Computed values

trirutile-type nickel antimonate by r2SCAN+rVV10 -> enthalpy of formation -1.59 eV per atom
tetragonal Cs2MnFeO4 (I-4, #82) by r2SCAN+U -> enthalpy of formation -1.77 eV per atom
orthorhombic PdSn (Pnma, #62) by r2SCAN -> enthalpy of formation -0.51 eV per atom
orthorhombic ScCoGa (Cmcm, #63) by PBEsol -> enthalpy of formation -0.56 eV per atom